DFT results

ordered MoSe1.5Te0.5 (P-3m1), P-3m1 site ordering, fraction of unlike pairs = 6% by PBE+D3(BJ) -> energy relative to the P3m1 ordering with 6% unlike pairs 1.546 meV/atom
ordered WSe1.5Te0.5 (P3m1), P3m1 site ordering, fraction of unlike pairs = 24% by PET-MAD-S 1.6 (machine-learned potential) (remark: doubtful: it includes the strain energy of another functional's geometry) -> energy relative to the P3m1 ordering with 6% unlike pairs -0.196 meV/atom